{"formula": "a single W adatom on Cu(111) with Pt in a quarter of its top layer", "xc": "PBEsol", "remark": "not checked against measurements; the adatom is metastable, as it's lower once it enters or rearranges the surface; the added element's arrangement is assumed", "activation energy for adatom hopping along the easiest direction [eV]": 0.131}
{"formula": "a single Sn adatom on Ta(100)", "xc": "r²SCAN+rVV10", "remark": "this method missed its lab check on barriers", "activation energy for adatom hopping along the easiest direction [eV]": 1.751, "exchange diffusion barrier with a surface atom [eV]": 2.257}
{"formula": "isolated Mg adatom on a 1T-SnS2 monolayer", "xc": "rev-vdW-DF2", "remark": "the same calculation in r2SCAN+rVV10 missed its lab check on barriers", "activation energy for adatom hopping along the easiest direction [eV]": 0.720}
{"formula": "isolated Rh adatom on 1 ML pseudomorphic Co/Rh(111)", "xc": "RPBE", "remark": "not checked against measurements; it's partly embedded in the top layer; the added element's arrangement is assumed", "activation energy for adatom hopping along the easiest direction [eV]": 0.029, "exchange diffusion barrier with a surface atom [eV]": 0.697}
{"formula": "a single Hf adatom on Pd(100)", "xc": "RPBE", "remark": "the same calculation in r2SCAN+rVV10 missed its lab check on barriers; the program warned about an electronic state; the slab's magnetism may be an artefact", "activation energy for adatom hopping along the easiest direction [eV]": 1.325, "exchange diffusion barrier with a surface atom [eV]": 0.371}
{"formula": "individual Ga atom on the (110) surface of W", "xc": "PBEsol", "remark": "the same calculation in r2SCAN+rVV10 missed its lab check on barriers", "activation energy for adatom hopping along the easiest direction [eV]": 0.481}
{"formula": "individual Mn atom on the (100) surface of Al", "xc": "PBEsol", "remark": "the same calculation in r2SCAN+rVV10 missed its lab check on barriers", "activation energy for adatom hopping along the easiest direction [eV]": 1.064, "exchange diffusion barrier with a surface atom [eV]": 0.101}